Simulation summary

* LaAuSn [F-43m]: r2SCAN net magnetic moment 0.00 μB per atom
* AlHN<sub>4</sub>O<sub>2</sub>Si<sub>3</sub> [Amm2]: r2SCAN net magnetic moment 0.00 μB per atom
* GeO<sub>5</sub>W [P-1]: r2SCANh net magnetic moment 0.00 μB per atom
* Cu3Al [P63/mmc]: r2SCAN net magnetic moment 0.00 μB per atom